compound	system	functional	remark	NQCC C_Q for ¹⁷O [MHz]
InGaZnO<sub>4</sub> (amorphous, quench rate = 270 K/ps)	O atom (bonded to 2 Ga and 1 Zn; 2.93 Å from the defect) at interstitial H (charge +1; as a hydroxyl; nearest metals Ga at 2.5 Å, Zn at 2.5 Å, Ga at 2.7 Å, Ga at 3.4 Å and In at 3.4 Å)	HSE06 on r2SCAN geometries	such values missed their lab check; a learned potential made the glass; the sign means little, as η is near 1	4.08